| Formula | Symmetry | Case | Functional | Remark | Result |
|---|---|---|---|---|---|
| GaInO4Zn | P2/m, No. 10 | Li-Hf pair (Li_Zn–Hf_In), row-type Ga/Zn order, net charge 0, at the In position surrounded by 6 O between 2.17 and 2.23 Å away | r2SCAN meta-GGA | - | Bader charge of O (one atom 1.2 Å from the defect's centre) -1.30 e; Bader charge of O (one atom 1.4 Å from the defect's centre) -1.33 e; Bader charge of O (mean over 2 atoms 2.7 Å from the defect's centre) -1.31 e; Bader charge of Zn (one atom 2.8 Å from the defect's centre) 1.33 e; Bader charge of Ga (one atom 2.9 Å from the defect's centre) 1.93 e; Bader charge of O (mean over 3 atoms 3.0 Å from the defect's centre) -1.32 e |
| wurtzite GaN | P63mc, No. 186 | Na replacing Ga (Na_Ga), total spin moment of 2 μB in the 0 charge state and 1 μB in the -1 charge state | DD-r2SCAN | such barriers missed their lab check, and real ones can be far lower | Marcus capture barrier (electron capture at charge 0) 1.66 eV; Marcus capture barrier (hole capture at charge -1) 0.13 eV |
| gaseous TiMe | - | name: methyltitanium | B2GP-PLYP-D3(BJ)//ωB97X-D3(BJ) | not checked against measurements | vertical ionization energy 6.33 eV; adiabatic ionization energy 6.31 eV; vertical electron affinity 0.66 eV; adiabatic electron affinity 0.70 eV; anion vertical detachment energy 0.70 eV |
| the reaction AlH(acac)* → AlH* + acac* on Al/Co-terminated CoAl(110) | - | acac: acetylacetonate | RPBE//rev-vdW-DF2 | a much lower path may exist; an earlier saddle may be higher | activation barrier from the adsorbed reactant 2.92 eV |
| pair of neutral Na and K atoms in vacuum | - | lowest state found, E(AB) − E(A) − E(B) | scalar-relativistic Hartree-Fock | not checked against measurements | interaction energy (0.4 Å apart) 1013.4 eV; interaction energy (0.45 Å apart) 756.7 eV; interaction energy (0.5 Å apart) 558.9 eV; interaction energy (0.6 Å apart) 316.8 eV; interaction energy (0.7 Å apart) 193.2 eV; interaction energy (0.8 Å apart) 126.3 eV |
| B2Mo3 | P4/mbm, No. 127 | - | rev-vdW-DF2 | not checked against measurements | energy of formation -0.39 eV/atom |
| ε-AuSn2 | - | structure optimized with r2SCAN, axes chosen so that c > b > a | HSE06 + Boltzmann transport with a constant mean free path | the same calculation in r2SCAN missed its lab check; the mean Hall coefficient's sign depends on the scattering that is assumed | ordinary weak-field Hall coefficient at 295 K (negative if electron-like) (field along a) 8.00 ×10⁻¹⁰ m³/C; ordinary weak-field Hall coefficient at 295 K (negative if electron-like) (field along b) 4.21 ×10⁻¹⁰ m³/C; ordinary weak-field Hall coefficient at 295 K (negative if electron-like) (field along c) -7.28 ×10⁻¹⁰ m³/C; ordinary weak-field Hall coefficient at 295 K (negative if electron-like) (averaged over directions) 1.64 ×10⁻¹⁰ m³/C |
| amorphous In-Ga-Zn-O (In:Ga:Zn = 5:1:6) | - | Zn atom (bonded to 5 O at 1.96 to 2.27 Å), defect-free quenched configuration #1 | HSE06 on r2SCAN geometries | such values missed their lab check; a learned potential made the glass; the sign means little, as η is near 1 | quadrupole coupling C_Q of ⁶⁷Zn -24.9 MHz |
| polar orthorhombic (Pca21) HfO2 with Y on 3.12% of the cation sites and Ta on 3.12% of the cation sites | - | stress-free, one quasi-random Hf30YTaO64 cell, uniform polarization reversal with oxygen crossing the cation planes, through Pbcm | r2SCAN meta-GGA | not checked against measurements | switching barrier 178.3 meV per formula unit; energy of the reversed state relative to the start, with the dopants left in place 0.3 meV per formula unit; spontaneous polarization (half the charge switched along c) 69.4 μC/cm² |
| CH3CH2CH2C adsorbed on Si-terminated ZrSi2(021) (axes c < a < b) | - | - | r2SCAN+rVV10//rev-vdW-DF2 | the same calculation in rev-vdW-DF2 missed its lab check | formation energy (against CH4(g) and H2(g)) 2.86 eV |
| hydroxylated anatase TiO2(001), with 4.7 terminal OH per nm² | - | reaction (O)2TiCl2* + H2O → (O)2TiCl(OH)* + HCl (co-reactant's ligand exchange; following O-H* + TiCl4 → O-TiCl3* + HCl and then O-H* + O-TiCl3* → (O)2TiCl2* + HCl; the grafted Ti is bonded to two O of the surface), 1.28 nm² cell | transition-state theory on rev-vdW-DF2//r2SCAN+rVV10 | r2SCAN+rVV10 missed its lab check on barriers; the products lie above the transition state | log10 of the rate constant of crossing the barrier in s⁻¹ (from the adsorbed state, 300 °C) 8.6; log10 of the rate constant of crossing the barrier in s⁻¹ (from the adsorbed state, 400 °C) 9.2 |
| β-N4Si3 | - | P replacing N (P_N), N(6h) site, charge state 0, P displaced off-site on relaxation, defect density 1e20 cm⁻³, isotropic average | PBEsol (partly with r2SCAN force constants) + T-matrix and Boltzmann transport | the same calculation in r2SCAN missed its lab check; may not be converged in the phonon mesh; this method makes the pure crystal's conductivity far too high | lattice thermal conductivity at 300 K (free paths limited by boundaries to 20 nm) 17.4 W/(m K); lattice thermal conductivity at 300 K (free paths limited by boundaries to 100 nm) 33.4 W/(m K); lattice thermal conductivity at 300 K (free paths limited by boundaries to 1000 nm) 57.4 W/(m K) |